compound & symmetry & method & result \\
\hline
LiB5S2 & I422, no. 97 & PBE & ρ_calc 2.22 g/cm^3; cohesive energy per atom 5.18 eV/atom \\
Pt3Bi4Se3 & P31m, no. 157 & r2SCAN+rVV10 & V/N 27.5 Å³/atom \\